PET-OMAD-S (machine-learned potential) gives Sn4Mg2Se5Te (P3m1) an atomic volume of 25.3 Å3/atom.
r2SCAN+rVV10 predicts that Ge3S2Te4 (P3m1) (at 4 GPa) has a lattice parameter along the a axis of 3.596 Å, a c of 18.45 Å, a ρ of 6.369 g/cm^3, a mean nearest-neighbour distance of 2.633 Å, a shortest Ge–neighbor distance in the first coordination shell of 2.461 Å and a d_max from Ge to its first coordination shell of 2.774 Å.
SOGGA gives a sheet of GeSeTe a lowest optical-branch frequency at the BZ center (negative for an imaginary mode) of 78.05 cm⁻¹.
r2SCAN+rVV10 predicts that CaPb2B6O12 (R-3) (-2.25% biaxial strain in the (0001) plane) has an atomic volume of 11.3 Å3/atom.
PBEsol+DMFT predicts that Ni3PdCo (Imm2) (+1.2% uniaxial strain along [001]) has a maximum dynamically screened moment of a d shell in the paramagnetic state of 1.539 μ_B, a largest instantaneous d-shell magnetic moment of 1.853 μ_B and a quasiparticle mass enhancement of 3.276.
WC predicts that PdAuIn4 (P4/mmm) (remark: doubtful: it includes the strain energy of another functional's geometry) has an E_form of -0.26 eV atom⁻¹.
MACE-MPA-0 (machine-learned potential) gives SnZr3TaO10 (R3m) a c44 of 112.3 GPa, a VRH Poisson's ratio of 0.321, a polycrystalline P-wave velocity of 6.331 km/s, a shear sound speed (polycrystalline) of 3.252 km/s and a θD^el of 480.1 K.
DFT (LDA) predicts that C12H10P2Te2 (P1) (at 2 GPa) has a calculated band gap Eg of 0.42 eV.
hybrid DFT (HSE06) gives AlLaS3 (R-3c) (-1.5% uniaxial strain along [1-100]) (remark: doubtful: the cells may differ in a second way, such as a distortion that only some of them made, so their differences needn't come from the stated change) a calculated band gap Eg of 2.18 eV.
PET-MAD-S 1.6+D3(BJ) (machine-learned potential) predicts that C6H11NO2 (P-1) (+0.5% uniaxial strain along [010]) (remark: doubtful: a label or description may not fit the structure that was computed) has an applied uniaxial stress (σ > 0 for tension) of 0.019 GPa.
TASK gives C6H11F6N2P (P21/c) (at 2 GPa) an average electron effective mass of 4.24 mₑ.
DFT (r2SCAN) gives AlCd4Hf5 (P4/mmm) (+1% biaxial strain in the (001) plane) (remark: doubtful) an E_strain of 1.193 meV atom⁻¹.
MACE-MPA-0 (machine-learned potential) predicts that Rh3Ti5 (P4/mmm) has an incompressibility of 191 GPa.
hybrid DFT (HSE06) predicts that Ni5Zn (Cmmm) (-3% uniaxial strain along [100]) (remark: doubtful: the cells may be in different spin or electronic states, so their differences needn't come from the stated change) has a net spin moment of 0.57 μ_B/atom.
SevenNet-0 (machine-learned potential) predicts that Ta2Co9Ni (P4/mmm) has an E_form of -0.14 eV atom⁻¹.
hybrid DFT (HSE06) gives Pd3Sc (Pm-3m) (on the lattice of CmPd3) a DOS near EF (about ±0.4 eV) of 0.379 states/eV per atom.